Computed values

According to r2SCAN+U and HSE06, MgMn2SnO6 (R3) has a square of the largest thickness-shear coupling factor k of 2.8 %, a maximum e31,f of a clamped film of 0.79 C/m2 and a maximum piezoelectric energy-harvesting figure of merit (FOM) of 4.9 GPa.